Calculated properties

| Crystal | Symmetry | System | Functional | Remark | γ$_{surf}$ [J/m²] |
|---|---|---|---|---|---|
| CaLi$_2$Br$_4$ | C2/m | (110) facet, 8.1 Å thick film | DFT (r2SCAN) | - | 0.25 |
| Cd$_5$S$_3$Te$_2$ | Imm2 | (100) facet, 4.3 Å thick film | DFT-PBEsol | - | 0.28 |
| HgSbTeI | Cm | (010) facet, 8.5 Å thick film | hybrid DFT (HSE06) | - | 0.20 |
| CuRu$_2$Sc$_3$ | P4/mmm | (110) facet, 6.8 Å thick film | r2SCAN-L | doubtful: it includes the strain energy of another functional's geometry | 1.79 |